Simulation summary

Ba₃MgCdSb₂Te₂ [R3m, No. 160], (10-14) facet
functional: r2SCAN+rVV10
surface energy per unit area: 0.56 J/m²

Ta2Nb4SbS7 [Pm]
functional: r2SCAN meta-GGA
magnetic moment per atom: 0.00 μB per atom

Sr₄Sm₄Ga₃AlO₁₆ [P4mm, No. 99]
functional: r2SCAN meta-GGA
energy separation between the CBM and the opposite-spin conduction band edge: 0.00 eV
energy separation to the next conduction band at the CBM: 0.77 eV
minimum splitting between the top two valence bands near the VBM: 0.00 eV
hole effective mass in the lightest direction: 1.23 m_0
depth of the highest opposite-spin valence state below the valence band maximum: 0.00 eV
splitting between the top two valence bands at the VBM: 0.00 eV

Hf₂TiO₆ [P2₁/c, No. 14], (013) facet
functional: r2SCAN meta-GGA
surface energy per unit area: 1.29 J/m²

BaAu₂SiSe₄ [I222, No. 23]
functional: r2SCAN+rVV10
compression modulus: 35 GPa

Pd₄Be₃P [I4/mmm, No. 139]
functional: r2SCAN meta-GGA
V/N: 13.0 Å³/atom

rock salt barium oxide [Fm-3m, No. 225]
functional: r2SCAN meta-GGA
theoretical density: 5.97 g/cc
energy relative to competing phases: -514 meV per atom
E_coh: 5.19 eV per atom
experiment: density = 5.992 g/cm³ (cubic, single crystal, 298 K), cohesive energy = 5.0837 eV per atom (0 K)

Ta₄C₂Te [R-3m, No. 166]
functional: a learned potential, on a structure that the potential relaxed and DFT didn't
MLIP-relaxed volume (no DFT relaxation): 16.59 Å³/atom
energy of formation ΔEf from a machine-learned interatomic potential at the geometry optimized with that potential rather than DFT: -0.253 eV per atom
MLIP energy above competing phases (MLIP-relaxed structure, no DFT relaxation): 420 meV per atom

Mo₃N [Amm2, No. 38]
functional: r2SCAN meta-GGA
compression modulus: 303 GPa

MnTaN [P4/nmm, No. 129]
functional: r2SCAN meta-GGA
magnetic moment per atom: 0.00 μB per atom

AgMgPS4 [Pna21]
functional: r2SCAN meta-GGA
theoretical density: 3.15 g/cc
energy relative to competing phases: 31 meV per atom
E_coh: 3.49 eV per atom

Mo16Ga5Al7B16 [Cmm2]
functional: r2SCAN meta-GGA
theoretical density: 7.48 g/cc
energy relative to competing phases: 22 meV per atom
DOS(EF): 0.24 per eV per atom

Na2TaNbO4 [Pmma]
functional: r2SCAN+rVV10
V/N: 10.8 Å³/atom

Al₂GeTe [I-42d, No. 122]
functional: HSE06 hybrid DFT
Nv*K* for holes (HSE06): 0.8
HSE06 hole effective mass along the lightest direction: 0.40 m_0
HSE06 hole effective mass along the heaviest direction: 0.59 m_0
minimum same-k energy spacing between the topmost valence band and the next near the valence band maximum in HSE06: 0.08 eV
assured hole Fermi surface complexity factor (HSE06): 0.8
assured m*_DOS,h (HSE06): 0.39 m_0

V₈O₁₅ [C2/m, No. 12]
functional: r2SCAN meta-GGA
compression modulus: 120 GPa

Cu2HgTeI2 [P31]
functional: r2SCAN+rVV10
ΔHf: -0.16 eV per atom